{"formula": "Sc₂GaAlO₆", "sg": "P6̄m2, #187", "case": "+1.5% biaxial strain in the (10-10) plane", "xc": "DFT (LDA)", "calculated Eg^dir [eV]": 3.110}